Simulation summary

1. the reaction MoCp(CO)2(NO)* → Mo(cyclo[CCHCHCHCH])(CO)2(NO)* + H* on Mo(110) precovered with 11.4 H per nm², 1.75 nm² cell: RPBE//rev-vdW-DF2 (remark: an adsorbed state may be short-lived; the barrier may be too high, as the path starts above the reactants' lowest state) activation barrier from the adsorbed reactant 1.94 eV
2. α-cristobalite SiO2(101) surface with 4.9 single silanol groups per nm², band of the O-H stretch of weakly hydrogen-bonded OH bonded to Si (2 modes per cell) at the reacting site before the step O-H* + SiMe3Cl → O-SiMe2Cl* + CH4, slab model with a cell area of 1.6 nm²: r2SCAN+rVV10 (remark: such values missed their lab check in r2SCAN+rVV10; rough for a hydrogen-bonded group) anharmonic wavenumber (Morse estimate) 3499 cm-1
3. the Σ3 (110) twist grain boundary in fluorite NiSi2: DFT-PBEsol (remark: not checked against measurements) grain boundary energy 0.552 J/m²
4. an isolated pair of neutral Ca and Xe atoms, lowest electronic state found, relative to the separate atoms: scalar-relativistic Hartree-Fock (remark: not checked against measurements) interaction energy (0.6 Å apart) 1066.0 eV, interaction energy (0.7 Å apart) 646.2 eV, interaction energy (0.8 Å apart) 421.4 eV, interaction energy (0.9 Å apart) 289.2 eV, interaction energy (1 Å apart) 204.2 eV, interaction energy (1.1 Å apart) 143.4 eV
5. amorphous InGaZnO4 of low density (5.53 g/cm³), O atom (bonded to 1 Ga and 2 Zn; to 1 Ga and 3 Zn without the defect; 2.24 Å from the defect) at interstitial H (charge -1; as a hydroxyl; nearest metals Zn at 2.4 Å, Zn at 2.4 Å, Ga at 2.5 Å, In at 2.9 Å and Ga at 2.9 Å): HSE06 on r2SCAN geometries (remark: such values missed their lab check; a learned potential made the glass; metals trap two of the electrons, and in HSE06 such forms are almost never as stable as charge +1; includes a lasting rearrangement of the glass) quadrupole coupling C_Q of ¹⁷O 3.93 MHz
6. cyclo[C(CHCH2)CHCHCHCH]* + O* → cyclo[C(CHCH)CHCHCHCH]* + OH* on Rh(211): optB88-vdW//rev-vdW-DF2 (remark: not checked against measurements) reaction energy (each species adsorbed separately) 0.22 eV
7. bare W(110) slab, TaCl5 adsorbed on a full inhibitor layer of butanethiol (bound by BuSH → C4H9* + S* + ½ H2; 2.7 per nm²), 1.48 nm² supercell, gas pressure 10 Pa: transition-state theory on rev-vdW-DF2//r2SCAN+rVV10 (remark: not checked against measurements; it binds more strongly between the inhibitors; rates may be too high at low temperature; with estimated vibrations) log10 of the equilibrium fractional coverage by the intact molecule, ignoring reactions (400 °C) -8.1
8. hcp Ru (10-13)[1-210] symmetric tilt grain boundary containing O, 1 solute atom per 0.67 nm²: DFT-PBEsol (remark: only its sign in r2SCAN was checked against measurements) Rice-Wang change in the work of separation per solute atom (negative if embrittling) (solute at its most stable site on either fracture surface) -3.36 eV
9. otherwise H-saturated Si(001)(2×1) containing SB steps without rebonding, reaction SiH2(g) → SiH2* (addition to dangling bonds; the Si atom bridges the two sites) at two neighbouring atoms of a step's edge (bare Si and bare Si), 4.73 nm² simulation cell: r2SCAN+rVV10 length of the new Si-Si bond in the product (shorter of two) 2.41 Å, length of the new Si-Si bond in the product (longer of two) 2.41 Å
10. amorphous HfO2 with 6.7 OH per nm², C atom (bonded to H and 2 C; one of 4 alike) of intact adsorbed MgCp2, coverage 0.84 per nm²: PBEsol ΔSCF on r2SCAN+rVV10 geometries (remark: not checked against measurements; one small patch, and a learned potential made the glass; partly dissociated, with a bond stretched by over 18%) core-level C 1s binding-energy shift (relative to C bonded to H, 2 C and Mg in gaseous MgCp2) -2.20 eV
11. FeSi-type RuSi (space group P213), interstitial Cr: DFT-HSE06 (remark: an unsure finite-size correction; a lower state may be missing; a charge may not be stable; this method missed its lab check on levels) emission width at 300 K (electron capture at charge +3) 0.16 eV
12. In-Ga-Zn oxide (amorphous, 1:3:6 metal atomic ratio), Ga atom (neighbours O at 1.84, 1.86 and 1.86 Å; nearest metal Ga at 2.61 Å; 3.25 Å from the defect) with the most spin in its sphere at an O vacancy holding one H (charge 0; as H on metal; the missing O was bonded to 1 Ga and 3 Zn; nearest metals Zn at 1.5 Å, Ga at 2.1 Å, Zn at 2.6 Å, Zn at 3.1 Å and Ga at 3.2 Å): HSE06 on r2SCAN geometries (remark: not checked against measurements; a learned potential made the glass; this method's Ga and In couplings were 30 to 70% too small in two measured radicals; the isotropic part lacks core polarization; this form is never the stable one in HSE06) isotropic ⁶⁹Ga hyperfine coupling 1046 MHz, principal ⁶⁹Ga hyperfine value (smallest in size) 975 MHz, principal ⁶⁹Ga hyperfine value (middle in size) 981 MHz, principal ⁶⁹Ga hyperfine value (largest in size) 1182 MHz
13. CH3C(CH)NCH(ads) → CH2C(CH)NCH(ads) + H(ads) on Si-terminated CoSi2(111): RPBE//rev-vdW-DF2 activation barrier from the adsorbed reactant 1.21 eV
14. the reaction SiBrCl3* → SiBrCl2* + Cl* on Si-terminated C49-TiSi2(021) (axes a < c < b): rev-vdW-DF2 Cl-Si distance in the transition state (breaking bond) 2.28 Å, magnitude of the transition state's imaginary frequency (rigid slab) 76 cm-1, net Bader charge on the adsorbate in the transition state -0.39 e, zero-point correction to the forward barrier -0.03 eV
15. c-BAs, S at the As position, N_defect = 1e20 cm^-3, charge state +1, free-carrier scattering omitted: HSE06 (partly with r2SCAN force constants) + T-matrix and Boltzmann transport (remark: the same calculation in r2SCAN missed its lab check on dopants that give free carriers) lattice thermal conductivity at 300 K (with only the defect's mass change) 286 W/(m K), lattice thermal conductivity at 300 K (with only the defect's force-constant change) 652 W/(m K)
16. insertion channel of the gas-phase SiCl2 + PtCl2(CO)2 reaction leading to Pt(SiCl3)Cl(CO)2: ωB97X-D3(BJ) reaction entropy at 298 K and 1 bar -170.6 J/(mol K), zero-point contribution to the reaction enthalpy 5.5 kJ/mol